Simulation summary

TPSS gives orthorhombic Zr2HfN3 in Immm (lattice parameters set to Zr2TiN3 values) a density of states within about 0.2 eV of the Fermi energy of 0.294 states/eV per atom.

DFT (PBE) predicts that monoclinic ordered PdNiSi0.5Ge1.5 in Pm has a density of states within about 0.2 eV of the Fermi energy of 0.324 states/eV per atom.

DFT-LDA gives orthorhombic Ta2VC3 in Immm ((001) in-plane biaxial strain of +2.4%) a density of states within about 0.2 eV of the Fermi energy of 0.481 states/eV per atom.

DFT (PBEsol) gives Hf2N in P42/mnm (+2% biaxial strain in the (001) plane) a density of states within about 0.2 eV of the Fermi energy of 0.417 states/eV per atom and a mean in-plane stress σ∥ (positive = tensile) of 8.119 GPa.

DFT-LDA predicts that tetragonal LaZnSb2 in P4/nmm has a density of states within about 0.2 eV of the Fermi energy of 0.407 states/eV per atom.

AM05 predicts that cubic BaMoO3 ((110) in-plane biaxial strain of +1%) (remark: doubtful: the k-mesh, or the interpolation on it, may be too coarse) has a density of states within about 0.2 eV of the Fermi energy of 0.377 states/eV per atom.

DFT (PBE) predicts that tetragonal RhCuAl2 in P4/mmm ((001) in-plane biaxial strain of +1%) has a density of states within about 0.2 eV of the Fermi energy of 0.336 states/eV per atom, an average electron speed at the Fermi level of 6.509 10⁵ m/s, a strain energy Es of 1.362 meV/atom and a mean in-plane stress σ∥ (positive = tensile) of 1.594 GPa.

DFT-LDA predicts that tetragonal Nb2Cr2CN in P4mm has a density of states within about 0.2 eV of the Fermi energy of 0.424 states/eV per atom.

DFT (PBE) predicts that tetragonal ordered Hf0.5Ti0.5N in P4/nmm has a density of states within about 0.2 eV of the Fermi energy of 0.404 states/eV per atom.

DFT (PBEsol) predicts that rhombohedral LaY in R3m has a density of states within about 0.2 eV of the Fermi energy of 1.449 states/eV per atom.

WC gives FeCo2Pd in C2/m a density of states within about 0.2 eV of the Fermi energy of 1.042 states/eV per atom, an average electron speed at the Fermi level of 2.844 10⁵ m/s, a near-EF spin polarization of -73.57 % and a largest local magnetic moment (spin contribution) of 2.758 μB.

rev-vdW-DF2 gives TaWSe4 in P2/m a density of states within about 0.2 eV of the Fermi energy of 0.500 states/eV per atom.